Computed values

In6Ga2PtO8 (Fm-3m), Pb_In defect, substitution level 1/12 | PBEsol (remark: doubtful) | total spin moment ms of the cell 0.333 μB | largest local spin magnetic moment μ_spin 0.031 μB
V2FeIr9 (P4/mmm), neutral Ir vacancy (site 2 of 4), 48-atom cell | BEEF-vdW (remark: not the ground state; doubtful) | total spin moment ms of the cell 13.92 μB
chalcopyrite silver aluminium diselenide, Ta_Ag defect, substitution level 1/10 | LDA (remark: doubtful: the moment doesn't fit the electron count, so bands are partly filled on this k-mesh) | total spin moment ms of the cell 3.877 μB | largest local spin magnetic moment μ_spin 1.795 μB
Ba2VO4 (P21/c), As substituting for O (site 4 of 4), 1 in 16 | r²SCAN+D3(BJ)-ATM | total spin moment ms of the cell 3 μB | largest local spin magnetic moment μ_spin 0.738 μB
NaGaGeO4 (I-4), N_O defect, substitution level 1/20 | PBEsol+D3 (remark: doubtful: it relaxed to a cell whose proportions differ from the given one's by over 8%) | total spin moment ms of the cell 1 μB | largest local spin magnetic moment μ_spin 0.893 μB
In5AlAs2Sb4 (Pm), Hf substituting for In (site 1 of 5), 1 in 10 | r2SCAN (remark: doubtful: the moment doesn't fit the electron count, so bands are partly filled on this k-mesh) | total spin moment ms of the cell 0.778 μB | largest local spin magnetic moment μ_spin 0.294 μB
CsRbAgSb (P21/m), neutral V_Cs defect, 32 atoms per supercell | PBEsol+D3(BJ) | total spin moment ms of the cell 0.925 μB | largest local spin magnetic moment μ_spin 0.049 μB
Ge5Si3 (Pm), Mn_Si defect (site 2 of 3), substitution level 1/24 | LDA (remark: doubtful: the moment doesn't fit the electron count, so bands are partly filled on this k-mesh) | total spin moment ms of the cell 3.501 μB | largest local spin magnetic moment μ_spin 3.281 μB
ferroelectric lithium metaniobate (R3c), La_Nb defect, substitution level 1/8 | r2SCAN | total spin moment ms of the cell 2 μB | largest local spin magnetic moment μ_spin 0.573 μB
BeZn3S2Se2 (Cmm2), neutral Zn vacancy (site 2 of 2), 32-atom cell | PBEsol+D3(BJ) (remark: doubtful: the moment doesn't fit the electron count, so bands are partly filled on this k-mesh) | total spin moment ms of the cell 0.845 μB | largest local spin magnetic moment μ_spin 0.089 μB
CaMg5P4 (P-3m1), neutral V_P defect (next to 3 Ca and 4 Mg), 40 atoms per supercell | r²SCAN+D4 (remark: doubtful) | total spin moment ms of the cell 0.922 μB
K5AuO2Te (P4/mmm), Mg_Au defect, substitution level 1/4 | EV93 | total spin moment ms of the cell 1.002 μB | largest local spin magnetic moment μ_spin 0.026 μB
Ga7P3As4 (R3m), neutral Ga vacancy (site 5 of 7), 42-atom cell | LDA (remark: doubtful) | total spin moment ms of the cell 0.001 μB | largest local spin magnetic moment μ_spin 0.000 μB
Zn4O3S (I-42m), As substituting for S, 1 in 4 | r2SCAN (remark: doubtful) | total spin moment ms of the cell 0.333 μB | largest local spin magnetic moment μ_spin 0.099 μB
MgNiO3 (R-3), neutral V_O defect, 40 atoms per supercell | EV93 | total spin moment ms of the cell 1.991 μB | largest local spin magnetic moment μ_spin 0.666 μB
chalcopyrite AgGaS2 (I-42d), Ti substituting for Ag, 1 in 8 | r2SCAN (remark: doubtful: the moment doesn't fit the electron count, so bands are partly filled on this k-mesh) | total spin moment ms of the cell 2.198 μB | largest local spin magnetic moment μ_spin 1.545 μB
LiF (lithium fluoride) (I4/mmm), neutral V_Li defect, biaxially strained by -1.6% in the (001) plane, cell of 32 atoms | r²SCAN+D4 | total spin moment ms of the cell 1 μB | largest local spin magnetic moment μ_spin 0.095 μB
wolframite-type MgMoO4 (P2/c), In substituting for Mg, 1 in 4 | SCAN+rVV10 | total spin moment ms of the cell 1 μB | largest local spin magnetic moment μ_spin 0.558 μB
Rb2Mn3O4 (P-1), Zn_Mn defect (site 2 of 2), substitution level 1/12 | MS1 (remark: not the ground state) | total spin moment ms of the cell 55 μB | largest local spin magnetic moment μ_spin 4.457 μB
HfSiO4 (I41/amd), Ba substituting for Hf, 1 in 8 | PBEsol | total spin moment ms of the cell 1.997 μB | largest local spin magnetic moment μ_spin 0.165 μB
Al2TeSe (P3m1), Ge_Al defect (site 2 of 4), substitution level 1/16 | LDA (remark: doubtful: the moment doesn't fit the electron count, so bands are partly filled on this k-mesh) | total spin moment ms of the cell 0.556 μB | largest local spin magnetic moment μ_spin 0.143 μB
K2SnTeO6 (R3), neutral K vacancy (site 2 of 2), 40-atom cell | PBEsol | total spin moment ms of the cell 1 μB | largest local spin magnetic moment μ_spin 0.064 μB
chalcopyrite ZnGeAs2 (I-42d), Ta substituting for Ge, 1 in 8 | AM05+U | total spin moment ms of the cell 0.926 μB | largest local spin magnetic moment μ_spin 0.458 μB
I (elemental iodine) (C2), Te_I defect (site 3 of 4), substitution level 1/24 | TM | total spin moment ms of the cell 1.003 μB | largest local spin magnetic moment μ_spin 0.358 μB
SrBi2O4 (R-3m), Ge substituting for Bi, 1 in 8 | rVV10 (remark: doubtful: the moment doesn't fit the electron count, so bands are partly filled on this k-mesh) | total spin moment ms of the cell 0.556 μB | largest local spin magnetic moment μ_spin 0.050 μB
orthorhombic lanthanum yttriate, Ce_La defect, substitution level 1/8 | r2SCAN | total spin moment ms of the cell 1 μB | largest local spin magnetic moment μ_spin 0.959 μB
2H-germanium, Mn_Ge defect, substitution level 1/48 | LC-ωPBE (remark: doubtful: the k-mesh, or the interpolation on it, may be too coarse) | total spin moment ms of the cell 3 μB | largest local spin magnetic moment μ_spin 3.902 μB
ZrO2 (zirconium(IV) oxide) (Pca21), Ca_Zr defect, 25% Ca-doped | rVV10 | total spin moment ms of the cell 2 μB | largest local spin magnetic moment μ_spin 0.494 μB
SrTiF6 (strontium fluorotitanate) (Fm-3m), Bi_Ti defect, substitution level 1/4 | EV93 | total spin moment ms of the cell 1 μB | largest local spin magnetic moment μ_spin 0.267 μB
Cs2BaI4 (C2/m), neutral Cs vacancy, 28-atom cell | PBEsol (remark: doubtful) | total spin moment ms of the cell 0.485 μB | largest local spin magnetic moment μ_spin 0.119 μB
CsRb2YI6 (R3), Te_I defect (site 1 of 2), substitution level 1/18 | AM05 | total spin moment ms of the cell 1 μB | largest local spin magnetic moment μ_spin 0.403 μB
Sc2In2GaN5 (R-3m), neutral V_In defect, 30 atoms per supercell | r²SCAN+rVV10 (remark: doubtful: the moment doesn't fit the electron count, so bands are partly filled on this k-mesh) | total spin moment ms of the cell 2.52 μB | largest local spin magnetic moment μ_spin 0.500 μB